compound, symmetry, system, theory, remark, result
HfSn3Se8, I-42m, "biaxially strained by +1.5% in the (001) plane, cell otherwise fixed", PET-OMAD-S (machine-learned potential), -, E_strain 5.423 meV per atom; average of the two in-plane principal stresses (tension taken as positive) 2.243 GPa
ordered Hf0.25Zr0.25Ti0.5O2, Cm, under +1.12% shear between [010] and [100], DFT (r2SCAN), -, E_strain 0.200 meV per atom; shear component of the stress tensor 0.427 GPa
WTi3O8, C2/m, "(010) biaxial strain, ε = +2.25%", DFT (LDA), doubtful, E_strain 13.22 meV per atom; average of the two in-plane principal stresses (tension taken as positive) 8.912 GPa
C14 NbFe2, -, "(0001) biaxial strain, ε = -3%", SevenNet-0 (machine-learned potential), -, E_strain 16.75 meV per atom; average of the two in-plane principal stresses (tension taken as positive) -7.427 GPa
hexagonal CdSe, -, "+3% strain along the [0001] axis, no transverse cell relaxation", DFT (PBEsol), -, E_strain 5.706 meV per atom; uniaxial stress σ (positive in tension) 2.392 GPa
ordered GaAs0.875P0.125, P3m1, "(0001) biaxial strain, ε = -0.8%", DFT (PBEsol), -, E_strain 1.545 meV per atom; average of the two in-plane principal stresses (tension taken as positive) -1.403 GPa
CaPbTi2O6, Pmm2, uniaxial strain ∥ [010]: -2.25%, CHGNet 0.3.0 (machine-learned potential), -, E_strain 1.778 meV per atom; uniaxial stress σ (positive in tension) -1.785 GPa
WZ InP, -, "(0001) biaxial strain, ε = +1%", DFT (PBEsol), -, E_strain 1.869 meV per atom; average of the two in-plane principal stresses (tension taken as positive) 1.388 GPa
Ta2O5, Pmm2, "(001) biaxial strain, ε = +1.6%", DFT (LDA), doubtful, E_strain 7.505 meV per atom
ordered Ge0.75Si0.25, P3m1, "(0001) biaxial strain, ε = +1.5%", DFT (r2SCAN), -, E_strain 5.446 meV per atom; average of the two in-plane principal stresses (tension taken as positive) 2.782 GPa
TiNbCN, R3m, under +2.25% shear between [1-100] and [0001], MACE-MPA-0 (machine-learned potential), -, E_strain 2.775 meV per atom; shear component of the stress tensor 3.830 GPa
MgPb4SSe4, I4mm, +1.6% biaxial strain in the (110) plane, MACE-MPA-0 (machine-learned potential), -, E_strain 3.931 meV per atom; average of the two in-plane principal stresses (tension taken as positive) 1.293 GPa